DFT results

We ran r2SCAN+rVV10 with HSE06 band edges on P6_3/mmc Zr3Al3C5(0001) on top of I23 Bi12GeO20(110) (remark: this method failed a lab check: a barrier's change between two metals on one substrate) and found that its hole barrier is 2.05 eV.